Simulation summary

formula & space group & system & functional & result \\
\hline
C6TiZr5 & No. 12 & - & DFT-HSE06 & calculated E_gap 0.00 eV \\
BeCu2SiSe4 & I-42m & - & HISS & calculated largest energy gap near the Fermi level 2.302 eV; calculated gap between the highest occupied and lowest unoccupied levels 2.302 eV \\
Al8Si & No. 139 & - & r2SCAN+rVV10 & enthalpy of formation 0.06 eV/atom \\
Ca5In2 & C2/c & Zn substituting for In, 1 in 8 & vdW-DF3-opt1 & electronic density of states near the Fermi level (within about 0.4 eV) 0.745 states/eV per atom \\